Within HSE06 on r2SCAN geometries, an O atom (bonded to 2 In, 1 Ga and 1 Zn; 3.31 Å from the defect) at an O vacancy (charge 0; the missing O was bonded to 2 In, 1 Ga and 1 Zn; nearest metals In at 1.4 Å, Ga at 1.6 Å, In at 2.5 Å, Zn at 2.6 Å and Ga at 3.7 Å) in amorphous In-Ga-Zn oxide (In:Ga:Zn = 1:3:2) (remark: such values missed their lab check; a learned potential made the glass) is found to have a quadrupole coupling C_Q of ¹⁷O of -1.65 MHz.
Within r2SCAN meta-GGA, an O atom (bonded to 2 Ga and 2 Zn; 3.87 Å from the defect) at an O vacancy (charge +2; the missing O was bonded to 1 Ga and 3 Zn; nearest metals Zn at 1.8 Å, Ga at 2.0 Å, Zn at 2.8 Å, Zn at 2.8 Å and In at 3.5 Å) in low-density amorphous InGaZnO$_{4}$ (5.24 g/cm³) (remark: such values missed their lab check; a learned potential made the glass; includes a lasting rearrangement of the glass) is found to have a quadrupole coupling C_Q of ¹⁷O of 2.68 MHz and a field-gradient asymmetry η of 0.62.
Within LAK on r2SCAN geometries, an O atom (bonded to 2 In and 2 Zn; 3.65 Å from the defect) at an O vacancy holding two H (charge +2; as one H on metal and a hydroxyl; the missing O was bonded to 2 In and 2 Ga; nearest metals Ga at 1.8 Å, Ga at 2.2 Å, In at 2.4 Å, In at 2.5 Å and Zn at 3.5 Å) in a-In–Ga–Zn–O with cation ratio In:Ga:Zn = 4:2:3 (remark: such values missed their lab check; a learned potential made the glass) is found to have a quadrupole coupling C_Q of ¹⁷O of -1.81 MHz.
Within HSE06 on r2SCAN geometries, an O atom (bonded to 2 In and 1 Ga; 3.05 Å from the defect) at an O vacancy holding one H (charge +1; as H on metal; the missing O was bonded to 3 In and 1 Ga; nearest metals Ga at 1.8 Å, In at 2.3 Å, In at 2.4 Å, In at 2.8 Å and In at 3.7 Å) in amorphous In-Ga-O with In:Ga = 3:1 (remark: such values missed their lab check; a learned potential made the glass) is found to have a quadrupole coupling C_Q of ¹⁷O of 5.05 MHz.
Within LAK on r2SCAN geometries, an O atom (bonded to 1 In, 1 Ga and 2 Zn; 3.52 Å from the defect) at interstitial H (charge -1; as a hydroxyl; nearest metals Ga at 2.4 Å, Zn at 2.6 Å, In at 2.7 Å, In at 2.7 Å and Zn at 3.0 Å) in a-In–Ga–Zn–O with cation ratio In:Ga:Zn = 1:3:6 (remark: such values missed their lab check; a learned potential made the glass; metals trap two of the electrons, and in HSE06 such forms are almost never as stable as charge +1; the sign means little, as η is near 1) is found to have a quadrupole coupling C_Q of ¹⁷O of 3.64 MHz.
An O atom (bonded to 3 Ga; 3.97 Å from the defect) at interstitial H (charge -1; as a hydroxyl; nearest metals Ga at 2.4 Å, Ga at 2.7 Å, Ga at 3.6 Å, Ga at 3.7 Å and Ga at 3.7 Å) in non-crystalline Ga$_{2}$O$_{3}$ was studied in HSE06 on r2SCAN geometries (remark: such values missed their lab check; a learned potential made the glass; metals trap two of the electrons, and in HSE06 such forms are almost never as stable as charge +1), where its quadrupole coupling C_Q of ¹⁷O equals 5.23 MHz.
Within HSE06 on r2SCAN geometries, an O atom (bonded to 2 In and 2 Zn; 3.60 Å from the defect) at an O vacancy (charge +2; the missing O was bonded to 2 In, 1 Ga and 1 Zn; nearest metals Zn at 2.5 Å, In at 2.8 Å, Ga at 2.8 Å, In at 3.3 Å and In at 3.5 Å) in amorphous In-Ga-Zn oxide (In:Ga:Zn = 3:2:1) (remark: such values missed their lab check; a learned potential made the glass; includes a lasting rearrangement of the glass) is found to have a quadrupole coupling C_Q of ¹⁷O of 2.21 MHz.
An O atom (bonded to 2 In and 2 Zn at 1.89 to 2.23 Å) in a-In–Ga–Zn–O with cation ratio In:Ga:Zn = 10:1:1 (quenched structure 3, no defects) was studied in HSE06 on r2SCAN geometries (remark: such values missed their lab check; a learned potential made the glass), where its quadrupole coupling C_Q of ¹⁷O equals -1.20 MHz.
Within HSE06 on r2SCAN geometries, an O atom (bonded to 1 In, 1 Ga and 2 Zn; 3.00 Å from the defect) at an O vacancy (charge +2; the missing O was bonded to 1 In, 1 Ga and 2 Zn; nearest metals Zn at 2.4 Å, In at 2.5 Å, Zn at 2.7 Å, Zn at 2.9 Å and Ga at 3.0 Å) in amorphous In-Ga-Zn oxide (In:Ga:Zn = 1:1:2) (remark: such values missed their lab check; a learned potential made the glass; includes a lasting rearrangement of the glass) is found to have a quadrupole coupling C_Q of ¹⁷O of 2.91 MHz.
An O atom (bonded to 3 In; 3.08 Å from the defect) at interstitial H (charge -1; as a hydroxyl; nearest metals Zn at 2.5 Å, Zn at 2.6 Å, Ga at 2.7 Å, In at 2.8 Å and Ga at 3.0 Å) in a-In–Ga–Zn–O with cation ratio In:Ga:Zn = 2:1:1 was studied in LAK on r2SCAN geometries (remark: such values missed their lab check; a learned potential made the glass; the structure isn't a minimum in HSE06; metals trap two of the electrons, and in HSE06 such forms are almost never as stable as charge +1; includes a lasting rearrangement of the glass; the sign means little, as η is near 1), where its quadrupole coupling C_Q of ¹⁷O equals -3.79 MHz.
An O atom (bonded to 3 In at 2.05 to 2.13 Å) in a-In–Ga–Zn–O with cation ratio In:Ga:Zn = 2:3:1 (quenched structure 2, no defects) was studied in r2SCAN with semicore states (remark: such values missed their lab check; a learned potential made the glass), where its quadrupole coupling C_Q of ¹⁷O equals -4.06 MHz.
An O atom (bonded to 1 In and 2 Zn; 3.69 Å from the defect) at interstitial H (charge -1; as a hydroxyl; nearest metals Zn at 2.4 Å, Zn at 2.4 Å, Ga at 3.1 Å, In at 3.4 Å and Ga at 3.4 Å) in amorphous In-Ga-Zn oxide (In:Ga:Zn = 1:1:4) was studied in r2SCAN meta-GGA (remark: such values missed their lab check; a learned potential made the glass; metals trap two of the electrons, and in HSE06 such forms are almost never as stable as charge +1), where its quadrupole coupling C_Q of ¹⁷O equals 4.72 MHz and its field-gradient asymmetry η equals 0.57.